With HSEsol, we obtain for the (0001) surface of Fe2O3 (R-3c) (4.4 Å film) a largest on-site spin moment of 3.530 μ_B. Calculations on tetragonal ZrTi3VN5(110) surface (I4mm) (6.5 Å film) with HSE03 yield a largest on-site spin moment of 1.621 μ_B. With PBEsol, we obtain for a neutral missing O atom (1-fold site) in orthorhombic magnesium metavanadate (Amm2) (36-atom cell) (remark: doubtful) a largest on-site spin moment of 0.800 μ_B. Calculations on hexagonal Fe2Se3O9 (P6_3/m) with rSCAN (remark: not the ground state) yield a largest on-site spin moment of 4.105 μ_B. Calculations on a sheet of Mn2NiPtCl8 with HSE06 (remark: not the ground state) yield a largest on-site spin moment of 4.397 μ_B. Calculations on a neutral Se vacancy in a sheet of GeSSe (under -1% of biaxial strain in its plane, 36-atom cell) with HSE06 yield a largest on-site spin moment of 0.000 μ_B. Calculations on the (100) surface of LiMnAs (P4/nmm) (5.7 Å film) with PBE (remark: not the ground state) yield a largest on-site spin moment of 2.859 μ_B. Calculations on S on the I site (3-fold site) in orthorhombic strontium diiodide (Pnma) (1 in 16) with PBE (remark: doubtful) yield a largest on-site spin moment of 0.401 μ_B.